{"formula": "orthorhombic antimony sulfide", "case": "Mg atom occupying a Sb lattice site, on the 4c site with 6 S neighbours at a mean 2.84 Å", "xc": "DD-RSH-CAM", "Mg–S nearest-neighbour bond length for charge +1 [Å]": 2.47, "magnitude of the Mg displacement from its lattice site for defect charge +1 [Å]": 0.81, "Mg–S nearest-neighbour bond length for charge -1 [Å]": 2.47, "magnitude of the Mg displacement from its lattice site for defect charge -1 [Å]": 0.34}